Computed values

formula	space group	case	functional	result
orthorhombic ordered W0.5Mo0.5Se2	Pmmn	ultrathin sheet, 3L	PBE+D3(BJ)	nearest-neighbor distance averaged over all atoms 2.532 Å; distance between the outermost atomic planes 16.16 Å; average interlayer distance d 6.398 Å
orthorhombic MgCd2S3 (magnesium cadmium sulfide)	Pmn2_1	-	DFT-PBEsol	ΔEf -0.90 eV atom⁻¹